Computed values

Ag2RaSiS4 in I-42m was studied in HSE06 hybrid DFT, where its E_f equals -1.01 eV per atom.
BiNi4CoSb4 in Cmcm was studied in r2SCAN meta-GGA, where its E_f equals -0.15 eV per atom.
BaAg2SiTe4 in I-42m was studied in r2SCAN+rVV10, where its E_f equals -0.61 eV per atom.
HgMo2RbSb5 in I4/mcm was studied in r2SCAN meta-GGA, where its E_f equals 0.02 eV per atom.